At the r²SCAN+rVV10 level, the etch step (*Ge)3GeBr + HBr(g) → (*Ge)2GeBr2 + *GeH (HBr breaking the Ge-Ge back bond) on Ge(111), with one Br on each top Ge atom (1.25 nm² cell) (remark: its k-points omit Γ, so the gap may be too wide) shows an E_HOMO − E_vac of the slab before reaction of -5.82 eV and an energy of the lowest unoccupied state of the initial slab, referenced to vacuum of -4.51 eV.
At the DLPNO-CCSD(T)/CBS//B3LYP-D4 plus ωB97M-V/SMD solvation level, the aqueous reaction H2O + [PH(O)2(OPH(O)(OH))]⁻ → PH(O)(OH)2 + [PH(O)2(OH)]⁻ (undissociated molecules at 1 mol/L in pure water, no explicit solvent) (remark: checked against only a few measurements) shows a reaction Gibbs energy ΔrG at 25 °C of -0.1 kJ/mol.
At the DD-r²SCAN level, F(i)–Au(Si) in diamond cubic Si (Fd-3m) (total magnetization (μB): 1 for q = +1, 2 for q = 0) (remark: it has rearranged away from the named sites; the spin is unsure) shows a ΔQ (+1/0) of 2.38 amu^½ Å and a maximum displacement of any atom between the q = +1 and q = 0 geometries of 0.14 angstrom.
According to a collision-limit estimate on ωB97M(2)//PBE0-D3(BJ), the gas-phase reaction CH3Br → CH3 + Br (remark: not checked against measurements) has a log10 of the upper limit to the high-pressure-limit rate constant (s⁻¹) at 200 °C of -15.8, a log10 of the upper limit to the high-pressure-limit rate constant (s⁻¹) at 300 °C of -10.1 and a log10 of the upper limit to the high-pressure-limit rate constant (s⁻¹) at 400 °C of -6.1.
At the PBE0-D3(BJ)//ωB97X-D3(BJ) level, the product complex of the gas-phase reaction HfCpCl3 + Si(OSiH3)3 → HfCpCl2 + SiCl(OSiH3)3 (doublet; second reactant: a molecular model of an E′ centre, which is a threefold Si with an unpaired electron; surface modeled: silica) (remark: not checked against measurements; strong spin-orbit coupling is left out) shows a relative enthalpy at 298 K (vs. separated reactants) of -52.9 kJ/mol.
At the PBEsol on rescaled r²SCAN geometries level, the Al-Al pair (Al on Mo's site) in Mo (Im-3m) (108-site supercell, 5.23 Å apart, on lattice sites 5.23 Å apart, sharing 2 host neighbours) (remark: the same calculation in r2SCAN missed its lab check on indium's pairs in Cu and Ag; may not be converged with the k-mesh) shows an Eb (positive if bound) of 0.031 eV.
According to r²SCAN+rVV10, HfO2:(Y,F) in the polar Pca2₁ phase, 6.25% cation-site Y and 3.12% anion-site F (fully relaxed, one Hf30Y2O62F2 SQS, uniform switching through the tetragonal P4_2/nmc structure) (remark: this method missed its lab check; the tetragonal structure is distorted; real films switch at far lower fields) has an intrinsic coercive field for forward switching, from the steepest slope of the energy path of 18.0 MV/cm and an intrinsic switching field from the maximum slope of the energy path, backward of 16.9 MV/cm.
At the r²SCAN+rVV10 level, one triplet O2 molecule in HfSiO4 (amorphous) (at one cell's bottleneck, in a ring of 4 Hf, 2 Si and 6 O atoms, centred 1.99 Å from the nearest atom of the undisturbed glass, closest contact O to O 2.45 Å, at the transition state) (remark: a learned potential made the glass; the search can miss sites where the gas takes an electron or reacts) shows a highest harmonic normal-mode frequency of the gas species with the glass network fixed of 1580 cm⁻¹, a harmonic vibrational frequency of the guest's 2nd highest mode with the glass atoms frozen of 290 cm⁻¹, a 3rd highest harmonic frequency from the guest-only partial Hessian of 260 cm⁻¹, a harmonic vibrational frequency of the guest's 4th highest mode with the glass atoms frozen of 170 cm⁻¹ and a harmonic vibrational frequency of the guest's 5th highest mode with the glass atoms frozen of 130 cm⁻¹.
At the PBEsol + Boltzmann transport with electron-phonon scattering level, B2 LaMg (Pm-3m) (remark: the same calculation in r2SCAN missed its lab check) shows an intrinsic (phonon-limited) resistivity ρ at 295 K of 40.2 micro-ohm cm and a carrier mean free path of the electrons at 295 K, as the ρλ product over the electron-phonon resistivity of 3.61 nm.
At the transition-state theory on optB88-vdW//r²SCAN+rVV10 level, the reaction [C5H14NSi]* + Ru(dmpd)2 → dmpd* + [C5H14NSi]Ru(dmpd)* (Ru(dmpd)2 = bis(2,4-dimethylpentadienyl)ruthenium) at a full inhibitor layer of (dimethylamino)trimethylsilane (bound by SiMe3(NMe2) → SiC5H14N* + ½ H2; 1.9 per nm²) on clean Ru(0001) surface (1.57 nm² periodic slab, gas held at 10 Pa) (remark: not checked against measurements; from a constrained structure, not a true saddle; the final products' energy is unknown; with estimated vibrations) shows a log10 of the site-normalised net rate (s⁻¹) at 150 °C, parallel reactions not considered of -33.7, a log10 of the site-normalised net rate (s⁻¹) at 250 °C, parallel reactions not considered of -27.8 and a log10 of the site-normalised net rate (s⁻¹) at 350 °C, parallel reactions not considered of -23.7.
According to one-shot HSE06 on r²SCAN+rVV10 orbitals and geometries, a free-standing (001) film of 6 cation layers cut from polar orthorhombic (Pca21) HfO2 (polar axis c, 1×2 cell, with 2 × (OH⁻ added on the positive face and H⁺ added on the negative face), doped with 2 Dy for Hf and 1 O vacancy per 52 Å² cell, dopants in the outermost cation layer at the polarization's positive face) (remark: not checked against measurements; includes a lasting rearrangement of the host; sensitive to the arrangement of H; the k-mesh can miss a band edge; 4f levels left out) has an ionization energy at the positive polar face of 7.37 eV, an ionisation potential at the negatively polarised face of 6.20 eV, an E_vac − E_CBM at the positive polar face of 2.49 eV, an EA of the negatively polarized surface of 1.33 eV and a theoretical electronic band gap (counting any surface states) of 4.9 eV.
According to GGA-PBEsol, Co migration by the vacancy mechanism in fcc Ir (Fm-3m) (path: the lowest for long-range travel, on Ir's site, paired with a vacancy of Ir) (remark: this method missed its lab check) has a migration volume (positive if pressure raises the barrier) of 2.3 Å³, a biaxial strain sensitivity of the activation energy for migration, (111) plane, tension positive, signed minimum over orientations of -121 meV/%, a strain derivative of the migration barrier for biaxial strain in the (111) plane (tensile positive), maximum over orientations of -64 meV/%, a lowest (signed) strain coefficient of the migration energy among orientations, under uniaxial tension along [100] of -138 meV/% and a max. dE_m/dε over orientations (uniaxial stress ∥ [100], tensile ε > 0) of 32 meV/%.
According to r²SCAN+rVV10, the reaction C3H9OSi* + H* → C3H10OSi at a full inhibitor layer of hexamethyldisilazane (bound by SiMe3(NHSiMe3) + H* → SiC3H9* + SiC3H11N; 2.8 per nm²) on amorphous SiO2 with 4.1 OH per nm² (1.45 nm² cell) (remark: this method missed its lab check on layers' densities and losses; a lower path may exist; an unconfirmed saddle; one patch of a glass that a learned potential made; the slab has a lower form) has an activation energy barrier of 1.49 eV.
At the PBEsol on rescaled r²SCAN geometries level, a free-standing 1.13 nm thick (110) film of MoSi2 (I4/mmm) (5 atomic layers, 300 K, current along [1-10]) (remark: not checked against measurements) shows a G_ball/W (ΔEF = -0.2 eV) of 4.60 G₀/nm, a G_ball/W (ΔEF = -0.1 eV) of 5.37 G₀/nm, a G_ball/W (ΔEF = +0.1 eV) of 7.62 G₀/nm and a G_ball/W (ΔEF = +0.2 eV) of 8.61 G₀/nm.
According to HSE06 on r²SCAN+rVV10 geometries, wurtzite GaN with Ca on 8.33% of the cation sites and Si on 8.33% of the cation sites (stress-free, one quasi-random Ga40Ca4Si4N48 cell, lowest unconstrained path found for polarization reversal in 48 formula units) (remark: not checked against measurements) has a polarization switching barrier of 88.3 meV per formula unit.
According to RPBE on rescaled rev-vdW-DF2 geometries, Ge in place of one Si atom 1.9 Å below the Co/Si-terminated CoSi2(110) surface (remark: the same calculation in rev-vdW-DF2 missed its lab check on pure metals) has a substitution energy E_sub (Ge on the Si site, elemental solid reference states) of 0.73 eV and a seg. energy (ref. like site at depth 3.8 Å, negative favors this site) of 0.00 eV.